Computed values

- O vacancy defect near the interface of an amorphous Al2O3 film with a β-Ga2O3(-201) substrate, distance to interface 1 = 5.0 Å, in a-Al2O3, Al coordination number 3: DFT-HSE06 (remark: one site in one model; a metastable level; this method missed its lab check) (+1/0) trap energy level above the β-Ga2O3 valence band (E_T − E_V) 4.06 eV, transition level below conduction band of β-Ga2O3 (+1/0) 0.13 eV, (+1/0) charge transition level above the a-Al2O3 VBM 3.39 eV, E_C − E_t (+1/0, a-Al2O3) 2.05 eV